Q: What does r²SCAN give for Ag impurity at the hcp Ru (11-23)[1-100] symmetric tilt GB (substituting for Ru, 1.21 solute atoms per nm²)?
A: The min. Ag-Ru interatomic distance, d_min is 2.73 angstrom, the net atomic charge of the Ag solute from Bader analysis is -0.07 e and the extra boundary-normal displacement of the grains compared with the clean boundary (positive = expansion) is 0.02 angstrom.